First-principles data

HSE06 on r2SCAN geometries gives a Zn atom (bonded to 4 O at 1.91 to 2.01 Å) in low-density a-InGaZnO4 model with ρ = 5.24 g·cm⁻³ (defect-free, quenched sample 7) (remark: such values missed their lab check; a learned potential made the glass) a zinc-67 quadrupolar coupling C_Q of 28.9 MHz.